compound & space group & system & method & result \\
\hline
SnSrNa$_{2}$Cl$_{6}$ & R3, no. 146 & - & B1WC & calculated largest gap near E$_{F}$ 4.820 eV; calculated highest occupied to lowest unoccupied eigenvalue gap 4.820 eV \\
CaLaS2 & P4/mmm & (110) surface, 14.3 Å film & HISS+SOC & calculated band gap 0.0 eV \\